First-principles data

Compound & Symmetry & Case & Method & Remark & Result \\
\hline
hydroxylated m-HfO$_{2}$(-111) with terminal and bridging OH coverages of 2.3 and 2.3 nm⁻² & - & C atom (bonded to 3 H and N; one of 2 alike) of intact adsorbed HNMe2, surface concentration Γ = 0.76 nm⁻² & r2SCAN+rVV10 & - & C-H bond length (min) 1.09 Å; length of the longest carbon–hydrogen bond 1.10 Å; bond distance R(C–N) 1.47 Å; z coordinate relative to the highest non-hydrogen atom of the slab without adsorbate 1.3 Å \\
C11b MoSi$_{2}$ (114)[1-10] symmetric tilt grain boundary containing interstitial B & - & 1 solute atom per 0.81 nm² & r2SCAN meta-GGA & not checked against measurements; the host has moments that may be an artifact; the fracture surfaces are metastable & Rice-Wang change in work of separation per solute atom, solute at its most stable site on either fracture surface (negative if embrittling) -0.81 eV; solute-induced change in work of separation, with the solute at its most stable site on either fracture surface -0.16 J/m2; ΔE$_{seg}$,surf vs interstitial site in bulk MoSi$_{2}$, most stable site on either fracture surface, negative if bound -2.55 eV \\
Cl on O's site in amorphous In2O3 & - & charge +1, as a chloride ion, with Cl bonded to In at 2.49 Å, In at 2.58 Å, In at 2.66 Å & r2SCAN meta-GGA & a learned potential made the glass; a lower form of another sort isn't counted & ω$_{max}$ of the defect (harmonic, host fixed) 299 1/cm; net atomic charge of that Cl from Bader analysis -0.67 e \\
a-InGaO (In:Ga = 1:1) & - & O atom (bonded to 2 In and 2 Ga at 1.86 to 2.52 Å), no defects, quench #2 & HSE06 on r2SCAN geometries & such values missed their lab check; a learned potential made the glass & ¹⁷O NMR quadrupolar coupling parameter C_Q 4.54 MHz \\
InGaZnO$_{4}$ (amorphous, low density, 5.53 g/cm³) & - & O atom (neighbours Zn at 1.91 Å (which has 4 O), In at 2.04 Å (4 O), In at 2.09 Å (4 O); 1.81 Å from the defect) at an O vacancy (charge +1; the missing O was bonded to 3 In and 1 Zn; nearest metals In at 1.9 Å, Zn at 2.2 Å, In at 2.5 Å, In at 2.8 Å and In at 2.9 Å) & LAK on r2SCAN geometries & a learned potential made the glass; this form is never the stable one in HSE06 & s-orbital spin population in the atom's PAW sphere 0.009 electrons; p spin population ρ$_{p}$ inside the atom's PAW sphere 0.049 electrons \\
a-SiO$_{2}$ with a surface OH coverage of 4.1 per nm² & - & reaction O-[C3H9Si]* + MoF6 → O-MoF5* + [C3H9Si]F at a full inhibitor layer of (dimethylamino)trimethylsilane (bound by SiMe3(NMe2) + H* → SiC3H9* + C2H7N; 2.8 per nm²), surface cell area 1.45 nm², p = 10 Pa & transition-state theory on rev-vdW-DF2//r2SCAN+rVV10 & not checked against measurements; one patch of a glass that a learned potential made; the slab has a lower form; with estimated vibrations & log10 of the net turnover frequency in s⁻¹ at 250 °C, neglecting competing reactions -16.2; log10 of the net turnover frequency in s⁻¹ at 400 °C, neglecting competing reactions -12.4; log10 of the net turnover frequency in s⁻¹ at 550 °C, neglecting competing reactions -9.9 \\
aqueous YCl$_{2}$(H$_{2}$O)-OY(OH)$_{2}$(H$_{2}$O) + H$_{3}$PO$_{4}$ reaction (Y–O cleavage, Y$_{2}$O$_{3}$ cluster model) & - & 1 M etchant, 3 more waters treated explicitly, bond from the metal to the incoming group forms first & ωB97M-V/SMD//B3LYP-D4 & this method missed its lab check; includes the metal's uptake of water; the metal may hold too few waters; forms with a further bridge, which can be much lower, were left out & Gibbs free energy of the product complex relative to the separated reactants at 25 °C -145.5 kJ/mol \\
zinc-blende aluminium arsenide & - & Cr$_\text{Al}$ center & DD-RSH-CAM & this method missed its lab check on levels & emission FWHM at 300 K for electron capture in charge state 0 0.26 eV \\
(001) facet of SnF$_{4}$ & - & reaction Sn* + 4 F* + H2(g) → Sn vacancy + SnHF3(g) + HF(g) at a top Sn atom (originally bonded to 6 F), cell area 1.65 nm² & rev-vdW-DF2//r2SCAN+rVV10 & r2SCAN+rVV10 missed its lab check on which materials etch & overall reaction energy per removed atom 3.35 eV \\
the reaction cyclo[CCH(O)CH2CH2CCHCH2CH]* + O* → cyclo[CCH(O)CH2CH2CCHCHCH]* + OH* on Rh(111) & - & - & rev-vdW-DF2 & - & stretched C-H bond length in the TS geometry (bond breaking) 1.40 Å; H-O separation at the saddle point for the nascent bond 1.23 Å; imaginary frequency of the transition state (magnitude, rigid slab) 1622 1/cm; net QTAIM charge on the adsorbate in the transition state -1.26 e; zero-point energy correction to the forward activation energy -0.17 eV \\
amorphous Si3N4 with 4.3 NH2 and 4.3 NH per nm² & - & reaction [C5H7O2]* + Ru(C6H6)(chd) → [C5H7O2]Ru(C6H6)* + chd (Ru(C6H6)(chd) = (benzene)(1,3-cyclohexadiene)ruthenium) at a full inhibitor layer of acetylacetone (enol) (bound by Hacac + NH2* → C5H7O2* + NH3; 3.4 per nm²), 1.16 nm² cell & HSE06-D3(BJ)//r2SCAN+rVV10 & not checked against measurements; its edge-sharing tetrahedra may be unusually reactive; one patch of a glass that a learned potential made; the slab has a lower form & reaction energy including product desorption, relative to the separated reactants 2.89 eV \\
tetragonal Hf$_{0.5}$Zr$_{0.5}$O$_{2}$:Y,Ta (P42/nmc, 6.25% Y and 6.25% Ta relative to all cations) & - & epitaxially strained to the (001) plane of the polar phase at 0% biaxial strain, in its own lowest-energy orientation, single Hf$_{14}$Zr$_{14}$Y$_{2}$Ta$_{2}$O$_{64}$ SQS & r2SCAN+rVV10 & not checked against measurements & mean optical dielectric constant 4.89 \\
HF adsorbed on Cu(100), with half a layer of Cl in fourfold hollows (c(2×2)) & - & coverage 0.99 per nm², intact & r2SCAN+rVV10 & - & smallest H-acceptor separation among adsorbate-donated F-H···Cl hydrogen bonds 2.31 Å; largest change in F-H bond length on adsorption 0.007 Å \\
zb-GaN supercell with Mg substituted at 12.5% of the cation positions and 4.17% of the N positions emptied to compensate & - & fully relaxed, single Ga$_{42}$Mg$_{6}$N$_{46}$ SQS & HSE06 on r2SCAN+rVV10 geometries & this method missed its lab check & computed VBM–CBM gap (counting any defect levels) 1.7 eV \\
RuCl4 on the Ru/Si-terminated CsCl-type RuSi(110) surface & - & - & detailed balance with unit sticking on r2SCAN+rVV10//rev-vdW-DF2 & the same calculation in rev-vdW-DF2 missed its lab check on binding energies; may be bound too weakly, as this method favours another spin & desorption rate constant at 200 °C, log10(k/s⁻¹) -29.9; desorption rate constant at 300 °C, log10(k/s⁻¹) -21.6; desorption rate constant at 400 °C, log10(k/s⁻¹) -15.8 \\
gas-phase ion-pair formation e⁻ + CH2=CMeCOOMe → CH3OC(O)CCH2⁺ (rearranged) + CH3⁻ + e⁻ & - & parent molecule: methyl methacrylate & B2GP-PLYP-D3(BJ)//ωB97X-D3(BJ) & not checked against measurements & thermodynamic energy threshold E$_{thr}$ at 0 K 12.43 eV \\
4H-SiC & P63mc & Si on C's site next to Ti on Si's site, 4H polytype, charge -1, Cs but nearly C3v symmetry, atom: the defect's Si, with 3 Si and 1 Ti as neighbours & r2SCAN meta-GGA & - & largest eigenvalue of the on-site force-constant matrix (all other atoms held fixed) 23.3 eV/Å²; intermediate principal value of the onsite force-constant tensor Φ$_{ii}$ (all other atoms clamped) 23.0 eV/Å²; self-force constant along the softest principal axis with the rest of the lattice frozen 23.0 eV/Å² \\
cubic W (wolfram) & Im-3m & tensile loading in the [210] direction, uniaxial stress state & RPBE & the same calculation in r2SCAN missed its lab check & theoretical tensile strength, taken at the first true-stress peak 27.9 GPa \\
tetragonal Hf$_{2}$Pt$_{3}$ & I4/mmm & geometry optimized at the r²SCAN level & HSE06 hybrid DFT & the lattice has imaginary phonons at 295 K in one or more functionals & specific Sharvin conductance, (001) plane 0.381 ×10¹⁵ S/m²; specific Sharvin conductance, (100) plane 0.583 ×10¹⁵ S/m²; specific Sharvin conductance, (110) plane 0.638 ×10¹⁵ S/m²; specific Sharvin conductance, (101) plane 0.579 ×10¹⁵ S/m²; specific Sharvin conductance, (111) plane 0.634 ×10¹⁵ S/m² \\
unfunctionalized TiN(100) & - & ordered monolayer of the carboxylic acid C7H6O2 (R-COOH → RCOO* + ½ H2, R = phenyl), packing density 3.74 molecules/nm², 1 per supercell & rev-vdW-DF2 & this kind of calculation missed its lab check; such changes were mostly too negative & work function shift relative to the uncoated surface -0.19 eV \\
gaseous ZnH(NiPr2)⁺ & - & doublet, cation of: (diisopropylamido)hydridozinc & ωB97X-D3(BJ) & - & zero-point vibrational energy 5.479 eV \\
amorphous In-Zn oxide (In:Zn = 1:1) & - & Zn atom (neighbours O at 1.96, 1.97 and 2.14 Å; H at 1.63 Å; nearest metal Zn at 2.90 Å; 1.63 Å from the defect) at interstitial H (charge -1; as H on metal; nearest metals Zn at 1.6 Å, Zn at 1.8 Å, In at 2.6 Å, In at 2.8 Å and Zn at 3.2 Å) & r2SCAN ΔSCF & not checked against measurements; a learned potential made the glass; usually not the lowest form at this charge; includes a lasting rearrangement of the glass; without the cell's charged background, about 0.2 eV higher per unit of positive charge & Zn 2p BE shift vs. mean Zn BE of the defect-free film 0.25 eV \\
zinc-doped GaAs (F-43m) with a dopant concentration of 8.1×10²⁰ atoms/cm³ (3.7% of the gallium replaced) & - & neutral dopants on a regular lattice, r2SCAN cell of the dopant-free crystal, SOC off & HSE06 on r2SCAN geometries & this method missed its lab check & shift of the absorption onset to higher energy on adding as many holes to the rigid bands of the undoped host 0.480 eV; Drude effective mass for an equal density of holes in the rigid bands of the undoped host 0.408 m_0; unscreened intraband plasma energy ħω_p of the dopant-free host with the Fermi level rigidly shifted to the same hole density 1.66 eV \\
Ru(C$_{6}$H$_{6}$)(chd)* → Ru(C$_{6}$H$_{6}$)* + chd* on the Ru(0001) surface & - & chd: 1,3-cyclohexadiene & RPBE//rev-vdW-DF2 & this method puts whole depositions too far uphill & reaction energy at infinite separation of the adsorbed species -1.73 eV \\
the reaction NiCl* → Ni* + Cl* on Al/Ni-terminated NiAl(110) precovered with 6.4 CH per nm² & - & 0.94 nm² cell & r2SCAN+rVV10//rev-vdW-DF2 & the same calculation in rev-vdW-DF2 missed its lab check on clean surfaces' barriers; the layer has a lower arrangement that the search missed; counts from the reactant's rearranged layer & transition-state destabilisation relative to the clean surface, both energies referenced to the gas (positive = less stable) -0.37 eV \\
interstitial O in amorphous In-Ga-Zn oxide (In:Ga:Zn = 4:1:1) & - & at a site where it rests at charge 0 as a peroxide ion, with O bonded to In at 2.12 Å, Ga at 2.18 Å, and O bonded to Zn at 1.97 Å, In at 2.12 Å & DD-PBE0 & a learned potential made the glass; not checked against measurements, and a related check on crystals missed; a single hole may be bound too weakly; one site in one model; includes a lasting rearrangement of the glass; a lower form of another sort isn't counted & effective correlation energy U_eff -0.68 eV \\
amorphous In-Ga oxide (In:Ga = 3:1) & - & metal with a share of the trapped electrons at an O vacancy holding one H (charge -1; with two electrons trapped on metals) & HSE06 ΔSCF on r2SCAN geometries & not checked against measurements; a learned potential made the glass; most sites may ionize in a larger cell; most sites are probably less stable than at charge +1 & 1σ spread of the Ga 2p core-level binding-energy shift over 6 sites where that atom is Ga 0.28 eV \\
aqueous cleavage of the Si-O bond of Si(OH)3-OSiH3 (a cluster model of SiO2) by water (helped by NH4⁺) & - & explicit solvation by 3 further H2O, 1 mol dm⁻³ etchant, by an associative mechanism & B3LYP-D4/C-PCM & this method missed its lab check & Gibbs free energy increase at 25 °C between the two points that define the ωB97M-V barrier 90.8 kJ/mol \\
a-InGaZnO (In:Ga:Zn = 4:2:3) & - & O atom (bonded to 1 In and 2 Ga at 1.85 to 2.08 Å), no defects, quench #4 & r2SCAN with semicore states & such values missed their lab check; a learned potential made the glass & ¹⁷O NMR quadrupolar coupling parameter C_Q 6.51 MHz \\
O vacancy with added NH near the interface of amorphous Al$_{2}$O$_{3}$ on amorphous InGaZnO$_{4}$ & - & 0.2 angstroms inside the InGaZnO$_{4}$ (amorphous) from interface 1 & HSE06 hybrid DFT & one site in one model & total spin magnetization in charge state +1 1 Bohr magnetons; largest atomic Hirshfeld spin population, on N, charge state +1 0.74 Bohr magnetons \\
TiO$_{2}$ in the rutile structure with Hf occupying 1 of the Ti sites in 8 formula units & - & P-1 film in (101) orientation, in-plane lattice locked to RuO$_{2}$, ideal rutile coordinate system & PBEsol on r2SCAN+rVV10 geometries & not checked against measurements; for one orientation of the dopants & site-averaged aa component of the Ti Born effective charge tensor 6.38 e; average Ti Born charge Z* parallel to b 6.07 e; mean Z*$_{cc}$(Ti) 7.36 e; site-averaged aa component of the Hf Born effective charge tensor 6.14 e; average Hf Born charge Z* parallel to b 5.79 e; mean Z*$_{cc}$(Hf) 7.03 e \\
bare Mo(110) & - & reaction [O]* + MoCp2H2 → H* + [O]MoH(C5H5)2 (MoCp2H2 = bis(cyclopentadienyl)dihydridomolybdenum) at a full inhibitor layer of acetic acid (bound by AcOH → C2H3O* + O* + ½ H2; 3.9 per nm²), less one molecule per cell,, 1.54 nm² cell, gas at 10 Pa & transition-state theory on r2SCAN+rVV10 & not checked against measurements; a spectator ligand has slipped on or left its metal; from a constrained structure, not a true saddle; with estimated vibrations & log10 of the pre-exponential factor for the reaction from the adsorbed state in s⁻¹ at 250 °C 13.1; base-10 logarithm of the unimolecular rate constant from the adsorbed state in s⁻¹ at 250 °C 9.6 \\